{"compound": "Ni2Rh", "space_group": "Immm", "method": "r²SCAN", "(ρλ)_max (worst transport axis) [×10⁻¹⁶ Ω m²]": 10.5, "degree of transport spin polarisation [%]": 30}
{"compound": "AlCo5Sc4", "space_group": "P4/mmm", "method": "r²SCAN", "(ρλ)_max (worst transport axis) [×10⁻¹⁶ Ω m²]": 155}